First-principles data

crystal, symmetry, case, functional, result
CaTaNb2O6, Cm, on the lattice of BaTaNb2O6, DFT (LDA), mean distance to the nearest neighbour 2.027 Å; mean distance from the Ca site to its 12 nearest neighbours 2.754 Å
NaMnO2, P-1, -, SCAN, magnetic moment 0.00 μB per atom